Computed values

Au6Sn5 (space group C2/c), +1.5% biaxial strain in the (001) plane by AM05 => average DOS within approximately ±0.4 eV of the Fermi level 0.383 states/eV per atom
BaTiRuO6 (space group P-31m, no. 162), 4.5 GPa by r2SCAN+rVV10 => average DOS within approximately ±0.4 eV of the Fermi level 0.696 states/eV per atom